Calculated properties

C diffusion along the Σ9 (114)[1-10] symmetric tilt grain boundary in fcc Ir
functional: GGA-PBEsol
remark: the same calculation in r2SCAN missed its lab check
segregation energy from its most stable site in bulk Ir (negative if bound): -1.74 eV